First-principles data

We ran rev-vdW-DF2 on N(CH$_3$)$_2$(ads) on Mo(111) (lateral cell area: 1.2 nm²) (remark: a forced packing, past saturation) and found that its work function (6.7 per nm²) is 3.12 eV, its mean Bader charge per adsorbate (6.7 per nm²) is -0.51 e, its work function (7.5 per nm²) is 3.12 eV and its mean Bader charge per adsorbate (7.5 per nm²) is -0.51 e.